Computed values

DFT (r2SCAN) gives Na5VO4F2 [Amm2, #38] a ⟨q_Bader⟩(Na) of 0.88 e, a ⟨q_Bader⟩(V) of 2.23 e, a ⟨q_Bader⟩(O) of -1.22 e and a ⟨q_Bader⟩(F) of -0.89 e. DFT (r2SCAN) gives SrCa2Mg9 [R-3m, #166] a ⟨q_Bader⟩(Sr) of 1.28 e, a ⟨q_Bader⟩(Ca) of 1.27 e and a ⟨q_Bader⟩(Mg) of -0.40 e.